a free-standing (100) film of 2 cation layers cut from non-polar orthorhombic (Pbcn) HfO2 (indexed on a 4.9 × 5.7 × 5.2 Å cell, bare) was studied in HSE06 on r2SCAN+rVV10 geometries (remark: not checked against measurements; the film left that phase as it relaxed, and what it became depends on the search), where its excess energy per surface area (mean of both faces, relative to the crystal) equals 1.244 J/m², its energy relative to the bulk monoclinic (P21/c) phase equals 1218.6 meV per cation and its magnitude of the difference between its faces' vacuum levels equals 0.00 eV.

A Ga atom (bonded to 5 O; 3.51 Å from the defect) at interstitial H (charge -1; as a hydroxyl; nearest metals Ga at 2.3 Å, Ga at 2.4 Å, Zn at 2.4 Å, In at 2.6 Å and Zn at 2.7 Å) in amorphous InGaZnO4 was studied in HSE06 on r2SCAN geometries (remark: such values missed their lab check; a learned potential made the glass; it may ionize in a larger cell; metals trap two of the electrons, and in HSE06 such forms are almost never as stable as charge +1; includes a lasting rearrangement of the glass), where its quadrupole coupling C_Q of ⁷¹Ga equals 15.4 MHz.

Within r2SCAN+rVV10, a C atom (in C2H6In; bonded to 3 H and In; one of 2 alike) of the adsorbed product of the step O-H* + InMe3 → O-InMe2* + CH4 on α-cristobalite SiO2(101) with 4.9 single silanols per nm² (coverage 0.61 per nm²) (remark: the product may have lower forms) is found to have a bond length C-H of 1.09 Å, a bond length C-In of 2.14 Å and a height above the adsorbate-free surface's top heavy atom of 2.0 Å.

Within GGA-PBEsol, In_Cu at the 60° 1/2⟨110⟩ dislocation in Cu [Fm-3m] (slip vector 1/2⟨110⟩ on (111), line sense along ⟨110⟩, one defect per 7.6 Å of dislocation length) (remark: the same calculation in r2SCAN missed its lab check) is found to have a binding energy to the dislocation (positive if they attract) of 0.44 eV.

The reaction SiH3(nBu) → SiH2(nBu)* + H* (SiH3(nBu) = butylsilane) on bare Ru(0001) (1.01 nm² cell) was studied in rev-vdW-DF2//r2SCAN+rVV10 (remark: not checked against measurements; other bonds change too), where its reaction energy (from the separated reactants to the adsorbed products) equals -3.54 eV.

Within r2SCAN+rVV10//rev-vdW-DF2, the reaction MoI4* + SiCl3* → MoI3* + SiCl3I* on the Si-terminated tetragonal MoSi2(112) surface (remark: this method puts whole depositions too far uphill) is found to have a reaction energy (each species adsorbed separately) of -0.25 eV.

Within r2SCAN on r2SCAN+rVV10 geometries, a Ga atom (bonded to 3 C, and to O of the surface) of intact adsorbed GaEt3 on Si(100)-(2×1):H,OH with one of each on every dimer and all OH along the same edge of the row (θ = 0.85 nm⁻²) is found to have a Bader charge of Ga (ground state) of 1.29 e, a Bader charge of Ga (with the core hole, counting its charge) of 1.55 e and an adsorbate's gain of Bader electrons with the core hole (which overstates the charge transfer) of 0.13.

Within rev-vdW-DF2, outward diffusion of S at the Ni/Si-terminated NiSi(111) surface (axes b < a < c, 1.3 S atoms/nm², from its most stable site up to 2.15 Å deep to that on the surface) (remark: not checked against measurements; a whole plane shifted sideways, so it may depend on the slab's size; metastable, as a structure with a displaced host atom lies over 1 eV lower; the saddle leads to a state with a displaced host atom) is found to have an overall barrier (without zero-point energy) of 0.00 eV.

a free-standing (110) film of 8 cation layers cut from monoclinic (P21/c) ZrO2 (with 1 × (3 O replaced by 2 N) on each face per 39 Å² cell) was studied in HSE06 on r2SCAN+rVV10 geometries (remark: not checked against measurements; the k-mesh can miss a band edge), where its ionisation energy (mean of both faces) equals 5.56 eV, its electron affinity (mean of both faces) equals 1.46 eV and its theoretical band gap (counting any surface states) equals 4.10 eV.

Within ωB97M-V//ωB97X-D3(BJ), the gas-phase dissociative electron attachment e⁻ + AlMe2(tBu) → AlMe(tBu)⁻ + CH3 (remark: not checked against measurements) is found to have a thermochemical threshold energy at 0 K of 2.53 eV.

Within r2SCAN+rVV10, an N atom (in C10H28N5Ta; bonded to H, 2 C and Ta) of reacted Ta(NMe2)5 (split into C10H28N5Ta (on Ir and O) and 2 × H (on Ir)) on 0.25 ML O(fcc)/Ir(111)-(2×2) (θ = 0.98 nm⁻²) (remark: other products may be lower) is found to have a bond length N-H of 1.03 Å, a bond length N-C of 1.48 Å, a bond length N-Ta of 2.44 Å and a height above the adsorbate-free surface's top heavy atom of 2.2 Å.

Within transition-state theory on optB88-vdW//r2SCAN+rVV10, the reaction [C2H3O2]* + Hf(OtBu)4 → OtBu* + [C2H3O2]Hf(OtBu)3 (Hf(OtBu)4 = tetrakis(tert-butoxo)hafnium) at a full inhibitor layer of acetic acid (bound by AcOH + NH2* → C2H3O2* + NH3; 4.3 per nm²), less one molecule per cell, on amorphous Si3N4 surface with 4.3 NH2 nm⁻² and 4.3 NH nm⁻² (in-plane cell area 1.16 nm², pressure of the gas 10 Pa) (remark: not checked against measurements; an unconfirmed saddle; crowded by its periodic images; its edge-sharing tetrahedra may be unusually reactive; one patch of a glass that a learned potential made; the slab has a lower form; with estimated vibrations) is found to have a log10 of the net rate per site in s⁻¹, ignoring competing reactions (150 °C) of -27.6, a log10 of the net rate per site in s⁻¹, ignoring competing reactions (250 °C) of -23.8 and a log10 of the net rate per site in s⁻¹, ignoring competing reactions (350 °C) of -21.2.